Simulation summary

Q: What does HSE06 on r²SCAN geometries give for an O atom (bonded to 2 In, 1 Ga and 1 Zn at 1.86 to 2.51 Å) in InGaZnO₄ in the amorphous state (quenched, defect-free, sample ID 4) (remark: such values missed their lab check; a learned potential made the glass)?
A: The quadrupole coupling C_Q of ¹⁷O is -3.02 MHz.